## InAlZnS2Te2 (C2, no. 5)
mBJ results
remark: doubtful
hole conductivity effective mass (directional harmonic mean): 0.616 m₀

## BiGaPd2Hf2 (P-4m2, no. 115)
GGA-PBEsol results
remark: doubtful: the gap is so narrow that the bands may be inverted
hole conductivity effective mass (directional harmonic mean): 0.703 m₀

## SnCd2Pb2Se5 (P-1, no. 2), 1 GPa
r²SCAN results
hole conductivity effective mass (directional harmonic mean): 0.357 m₀

## HgBa2Se2F2 (P-4m2, no. 115)
GLLB-SC results
hole conductivity effective mass (directional harmonic mean): 0.810 m₀

## Cs3SO4H (P-43m, no. 215), +2% uniaxial strain parallel to [111]
r2SCAN+rVV10 results
hole conductivity effective mass (directional harmonic mean): 0.549 m₀
strain energy per atom: 0.613 meV atom⁻¹
uniaxial stress (+ tensile, − compressive): 0.577 GPa

## tetragonal zircon bismuth vanadium tetraoxide, -2.4% (001) biaxial strain
r²SCAN results
hole conductivity effective mass (directional harmonic mean): 0.690 m₀
strain energy per atom: 11.78 meV atom⁻¹
average in-plane stress (tensile positive): -5.439 GPa

## UH2O4 (Cmce, no. 64), +3% (100) biaxial strain
TASK results
remark: doubtful
hole conductivity effective mass (directional harmonic mean): 2.076 m₀

## SnZnO2 (Imma, no. 74)
r2SCAN+D3(BJ) results
hole conductivity effective mass (directional harmonic mean): 0.824 m₀

## AlSc2YN4 (C2/m, no. 12)
r²SCAN results
hole conductivity effective mass (directional harmonic mean): 0.420 m₀

## Na2CuCl3 (I4/mmm)
SCAN results
hole conductivity effective mass (directional harmonic mean): 1.381 m₀

## HfBaSb2O8 (C2/m, no. 12), fixed BaHfAs2O8 cell
r²SCAN results
remark: doubtful
hole conductivity effective mass (directional harmonic mean): 1.452 m₀

## Mg6Te5Se (C2/m), -1.2% uniaxial strain along [010]
r²SCAN results
hole conductivity effective mass (directional harmonic mean): 0.359 m₀
strain energy per atom: 1.019 meV atom⁻¹
uniaxial stress (+ tensile, − compressive): -1.081 GPa

## AlSc3In2N6 (Pm, no. 6)
WC results
hole conductivity effective mass (directional harmonic mean): 0.437 m₀

## ordered BiYTe1.5S1.5 (Pm, no. 6)
rVV10 results
hole conductivity effective mass (directional harmonic mean): 0.539 m₀

## CaCdOS (P63mc), +1.5% uniaxial strain along [0001], other dimensions held
GGA-PBEsol results
hole conductivity effective mass (directional harmonic mean): 0.491 m₀
strain energy per atom: 1.348 meV atom⁻¹
uniaxial stress (+ tensile, − compressive): 1.591 GPa

## Zn3CdGa2N2O4 (P1), -0.75% uniaxial strain along [100]
r²SCAN results
hole conductivity effective mass (directional harmonic mean): 0.610 m₀
strain energy per atom: 0.466 meV atom⁻¹
uniaxial stress (+ tensile, − compressive): -1.492 GPa